| Crystal | Space group | System | Theory | Remark | Result |
|---|---|---|---|---|---|
| Ni6Pd2N | No. 225 | (111) surface, slab thickness = 12.7 Å | r2SCAN+rVV10 | - | electron work function 5.3 eV |
| Rb2PBr5 | No. 107 | - | PET-OMat-S (machine-learned potential) | without LO-TO splitting | highest optical phonon frequency at Γ 365 cm-1 |
| AlInMg3O6 | No. 160 | v(Mg) (q = 0) defect (site 3 of 3), 33-site supercell | TPSS | - | net spin magnetisation per cell 2 μB; largest local magnetic moment (spin contribution) 0.417 μB |
| ordered Cd0.4Zn0.6S | No. 5 | Al(Zn) defect (site 2 of 2), substitution level 1/9 | MACE-MPA-0 (machine-learned potential) | - | energy of substitution -0.3 eV |
| TaSSe | R3m | sheet, 4 layers | r2SCAN+D3(BJ) | - | cleavage energy E_cl 0.5 J/m^2 |
| CdMgSeTe | No. 160 | - | PBEsol | - | K_0 42 GPa |
| LiO3 | No. 44 | (010) surface, slab thickness = 9.9 Å | HISS | - | calculated energy gap 0.0 eV |
| Sn2Ti | No. 70 | (010) surface, slab thickness = 7.3 Å | HSEsol | - | near-Fermi-level density of states (DOS, window half-width ≈ 0.2 eV) 0.488 states/eV per atom |
| MnCo2Sn | Fm-3m | Fe substituting for Co, 1 in 16 | PBEsol | - | energy of substitution 0.4 eV |
| In2AgCa3 | No. 123 | (110) surface, slab thickness = 10.5 Å | r2SCAN | - | electron work function 3.0 eV |
| CaC6 | P63/mmc | - | PBEsol | - | near-Fermi-level density of states (DOS, window half-width ≈ 0.4 eV) 0.210 states/eV per atom; G_Hill 105.3 GPa; Young's modulus (Voigt–Reuss–Hill average) 260.2 GPa; elastic stiffness coefficient c11 742.8 GPa; elastic stiffness coefficient c12 100.1 GPa; elastic stiffness coefficient c13 34.84 GPa |
| Y2GeMoO8 | I-4 | Si substituting for Ge, 1 in 4 | HSE06 | - | calculated widest DOS gap near the Fermi level E_F 3.719 eV; calculated E_LUMO − E_HOMO 3.719 eV |